Simulation summary

According to r2SCAN+SOC, orthorhombic Ge1 Nb2 Si2 Ta1 Ti3 (Amm2) (remark: doubtful: it includes the strain energy of another functional's geometry) has an alloy formation enthalpy from the P-62m parent compounds Ti₃Nb₃GeSi₂ and Ti₃Ta₃GeSi₂ of 0.254 meV/atom.